Calculated properties

Mg₂CaAsN (#123) was studied in DFT-r2SCAN, where its electron density of states mass equals 0.098 m_e, its effective density of conduction states at 300 K equals 7.7e+17 per cm³, its distance to the next conduction band equals 0.58 eV, its hole mass equals 0.35 m_e, its hole density of states mass equals 0.78 m_e and its effective density of valence states at 300 K equals 1.7e+19 per cm³.
Y₈Si₃Te₄Se (#166) was studied in r2SCAN+rVV10, where its resistivity times mean free path along worst axis equals 35.3 ×10⁻¹⁶ Ω m².
PaCs₂OCl₅ (#107) was studied in r2SCAN+rVV10, where its energy above hull equals 11 meV/atom, its cohesive energy equals 4.54 eV/atom, its density equals 4.07 g/cm³ and its formation energy with spin-orbit coupling equals -2.564 eV/atom.
Within r2SCAN+rVV10, HgSbI (#12) is found to have a field gradient Vzz (Sb) of -15.1 ×10²¹ V/m², a field gradient's asymmetry (Sb) of 0.62, a quadrupole coupling size (Sb) of 199 MHz, a highest NQR line (Sb) of 56.0 MHz, a field gradient Vzz (I) of -21.3 ×10²¹ V/m² and a field gradient's asymmetry (I) of 0.01.
SnIn₂Mg₅ (#71) was studied in DFT-r2SCAN, where its mean Bader charge (Mg) equals 1.30 e, its mean Bader charge (In) equals -1.97 e and its mean Bader charge (Sn) equals -2.55 e.
Within DFT-r2SCAN, Au₂Ag₃Sc₄ (#164) is found to have a reflectance (450 nm) of 38 %, a reflectance (550 nm) of 42 %, a reflectance (633 nm) of 58 % and a reflectance (650 nm) of 59 %.
Within DFT-r2SCAN, Pd₅Ti₂ (#15) is found to have an interband ε2 (0.5 eV) of 84, an interband ε2 (0.75 eV) of 57, an interband ε2 (1 eV) of 36, an interband ε2 (1.25 eV) of 29, an interband ε2 (1.5 eV) of 27 and an interband ε2 (2 eV) of 25.
Within r2SCAN+rVV10, BiCeCa (#139) is found to have a formation energy of -0.85 eV/atom.
Ga₁₂NiLa₄ (#229) was studied in DFT-r2SCAN, where its mean Bader charge (La) equals 1.28 e, its mean Bader charge (Ni) equals -0.38 e and its mean Bader charge (Ga) equals -0.40 e.
Within DFT-HSE06, CeBiOSe2 (P4/nmm) is found to have a calculated band gap of 0.00 eV.
Within DFT-r2SCAN, SnNiPd₂ (#123) is found to have a shear modulus of 67.7 GPa, a Young's modulus of 179 GPa, a Poisson ratio of 0.33, a density of 10.8 g/cm³, a hydrostatic bulk modulus of 172 GPa and a universal anisotropy index of 0.37.
Within DFT-r2SCAN, Mg₂La₃Ge₄ (#12) is found to have a wavelength (dip in reflectance) of 720 nm and a reflectance (dip in reflectance) of 47 %.
KRbH₂ (#166) was studied in DFT-HSE06, where its calculated least direct gap equals 4.13 eV and its calculated band gap with spin-orbit coupling equals 4.13 eV.
ZnHfPN (#166) was studied in DFT-r2SCAN, where its bulk modulus equals 133 GPa.
Ag₅BaSe₄ (#71) was studied in r2SCAN+rVV10, where its elastic constant (C44) equals 8.7 GPa, its elastic constant (C55) equals 10.7 GPa and its elastic constant (C66) equals 22.0 GPa.
In₄P₆N₁₂S (#8) was studied in DFT-r2SCAN, where its distance to the next valence band equals 1.37 eV.
Within r2SCAN+SOC, NaZn(OH)₃·3H₂O (#2) is found to have a valence spin splitting of 0.00 meV, a valence spin splitting coefficient α of 0.00 eV Å, a conduction spin splitting of 0.00 meV and a conduction spin splitting coefficient α of 0.00 eV Å.
Zn₂PtSr (#62) was studied in DFT-r2SCAN, where its plasma frequency equals 3.05 eV, its rms Fermi velocity equals 4.57 ×10⁵ m/s, its resistivity times mean free path equals 25.5 ×10⁻¹⁶ Ω m², its lowest plasma frequency equals 2.67 eV, its highest plasma frequency equals 3.58 eV and its resistivity times mean free path along best axis equals 18.8 ×10⁻¹⁶ Ω m².
Fe3Ni5 (Cmmm) was studied in r2SCAN+SOC, where its spin magnetisation equals 1.65 T.
TlKRb₂Cl₆ (#14) was studied in r2SCAN+rVV10, where its calculated least direct gap with spin-orbit coupling equals 3.16 eV.
Within r2SCAN+SOC, BaH₂Cl₄ (#70) is found to have a valence spin splitting of 0.00 meV, a valence spin splitting coefficient α of 0.00 eV Å, a conduction spin splitting of 0.00 meV and a conduction spin splitting coefficient α of 0.00 eV Å.
Within DFT-r2SCAN, HfPd₂Ge (#63) is found to have an electrons per atom (filled shells, Ge 4p) of 3.0 and a band centre from the Fermi level (filled shells, Ge 4p) of -4.04 eV.
Ni₄CaGe (#65) was studied in DFT-r2SCAN, where its interband ε2 (0.5 eV) equals 106, its interband ε2 (0.75 eV) equals 66, its interband ε2 (1 eV) equals 43, its interband ε2 (1.25 eV) equals 29, its interband ε2 (1.5 eV) equals 25 and its interband ε2 (2 eV) equals 18.
NiSr₂F₆ (#136) was studied in r2SCAN+U, where its site moments (Ni) equals 1.77 μB.
InRuTi₂ (#123) was studied in DFT-r2SCAN, where its mean Bader basin volume (Ti) equals 11.2 Å³, its mean Bader basin volume (Ru) equals 21.0 Å³ and its mean Bader basin volume (In) equals 24.3 Å³.
Within DFT-r2SCAN, the 119Sn Mössbauer spectrum of Sn₂Mg₆Si (#71) is found to have an isomer shift against CaSnO3 or SnO2 (Sn) of 1.71 mm/s, a quadrupole splitting (Sn) of 0.16 mm/s, a field gradient Vzz (Sn) of -1.91 ×10²¹ V/m² and a field gradient's asymmetry (Sn) of 0.12.
Within DFT-r2SCAN, ZnSrGe (#194) (remark: metallic, and in good metals electrons carry most of the heat) is found to have a bulk over shear modulus of 1.25, a longitudinal sound speed of 4.57 km/s, a transverse sound speed of 2.84 km/s, a mean sound speed of 3.13 km/s, a Debye temperature of 321 K and a minimum lattice thermal conductivity of 0.68 W/(m K).
Within r2SCAN+rVV10, TlAsI₄ (#15) is found to have a mean Bader basin volume (Tl) of 34.1 Å³, a mean Bader basin volume (As) of 18.6 Å³ and a mean Bader basin volume (I) of 46.0 Å³.
Within DFT-r2SCAN, SnNb₂Hf (#123) is found to have an interband ε2 (3 eV) of 17 and an interband ε2 (5 eV) of 7.4.
Within DFT-r2SCAN, Ti8Nb2Rh (C2/m) is found to have a log moment slope with log volume of 7.50 and a hydrostatic bulk modulus of 129 GPa.
Within r2SCAN+rVV10, Pt2Bi3Sb (P21) is found to have a field gradient Vzz (Sb) of 5.30 ×10²¹ V/m², a field gradient's asymmetry (Sb) of 0.33, a quadrupole coupling size (Sb) of 69.6 MHz and a highest NQR line (Sb) of 20.5 MHz.
IrTiCaO₆ (#163) was studied in DFT-r2SCAN, where its mean Bader charge (Ca) equals 1.67 e, its mean Bader charge (Ti) equals 2.34 e, its mean Bader charge (Ir) equals 2.30 e and its mean Bader charge (O) equals -1.05 e.